Computed values

RbBrI6 (R-3m, #166) | DD-RSH-CAM (remark: doubtful) | median ħω of optical transitions: 4.369 eV
NiRbO6I (P312, #149), at p = 6 GPa | DFT (r2SCAN) (remark: doubtful: two programs disagree under PBEsol) | median ħω of optical transitions: 4.577 eV